HSE12s gives the (100) facet of FePd2Ni5 (space group I4/mmm) (film 5.5 angstroms in thickness) a work function Φ of 4.33 eV.

HSE03 gives the (11-20) facet of HfZr2NbN4 (space group R3m) (film 6.4 angstroms in thickness) a work function Φ of 2.93 eV.

HSE gives the (100) surface of LaRu2GeSi (space group I4mm) (4.2 Å film) a work function Φ of 4.05 eV.

mBEEF gives the (100) facet of CaZn2GaSi (space group I-4m2) (film 6.0 angstroms in thickness) a work function Φ of 4.01 eV.

r²SCAN gives the (010) surface of ZrNb2C3 (space group Immm) (6.8 Å film) a work function Φ of 3.33 eV.

TASK gives the (010) facet of lithium ozonide (space group Imm2) (film 9.9 angstroms in thickness) (remark: doubtful) a work function Φ of 6.39 eV.

GGA-PBEsol predicts that the (100) surface of La5Ga2 (space group Ibam) (7.9 Å film) has a work function Φ of 3.57 eV.

GGA-PBEsol gives the (100) facet of YNiGe3 (space group Cmmm) (film 8.1 angstroms in thickness) a work function Φ of 4.31 eV.

GGA-PBEsol gives the (010) facet of Ti6CoCu5 (space group Cmm2) (film 19.4 angstroms in thickness) a work function Φ of 4.32 eV.

DFT-LDA gives the (100) surface of SnTe5 (space group P2/m) (11.0 Å film) a work function Φ of 5.33 eV.

rVV10 predicts that a nanosheet of PtSn2V2Se10 (space group Cm) (1 monolayer) (remark: not the ground state; doubtful) has a work function Φ of 5.64 eV.

HSE predicts that the (10-11) surface of Y2Pt6P (space group R-3m) (14.0 Å film) has a work function Φ of 4.13 eV.